Cr₀.₅Ru₀.₅Si (space group P2₁3, #198), disordered solid solution by r2SCAN -> ΔE_f -0.43 eV/atom
Mo₀.₇₇₈Ta₀.₂₂₂Si₂ (space group P6₂22, #180), disordered solid solution by r2SCAN (remark: Its Ta was calculated without spin, though such an ion may have a moment. In our three tests the state with spin was the lower, so these values may be a wrong state's) -> ΔE_f -0.43 eV/atom
V₃TeBr₄Cl₃ (space group P1, #1) by r²SCAN+U+rVV10 -> ΔE_f -1.07 eV/atom
PtBiCa₂O₆ (space group P2₁/c, #14) by r2SCAN -> ΔE_f -1.84 eV/atom
LuCo₀.₂₅V₀.₇₅O₃ (space group Pnma, #62), disordered solid solution by r²SCAN+U -> ΔE_f -3.11 eV/atom
Ba₀.₂₅Sr₀.₇₅WO₄ (space group I4₁/a, #88), disordered solid solution by r2SCAN -> ΔE_f -2.88 eV/atom
Y0.25In0.75TaO4 (space group P2/c), random alloy by r2SCAN -> ΔE_f -2.85 eV/atom
CO₂ (space group P4₂/mnm, #136) by r²SCAN+rVV10 -> ΔE_f -1.38 eV/atom